First-principles data

| Formula | Space group | Theory | K$_{0}$ [GPa] |
|---|---|---|---|
| Cu$_{2}$GeO$_{3}$ | P$\bar{1}$, No. 2 | r²SCAN | 113 |
| Mn$_{3}$Al$_{22}$C$_{14}$ | P2/c, No. 13 | r²SCAN | 146 |